Computed values

Crystal	Symmetry	Theory	Formation energy [eV/atom]
Ni<sub>2</sub>PdO<sub>4</sub>	Cmmm, no. 65	DFT-HSE06	-0.99